O-doped Σ3 (112)[1-10] symmetric tilt grain boundary in bcc W, one segregated atom for every 0.74 nm² of boundary
functional: DFT-PBEsol
remark: the same calculation in r2SCAN missed its lab check
lowest segregation energy, referenced to an interstitial site in bulk W (negative values favour segregation): -1.67 eV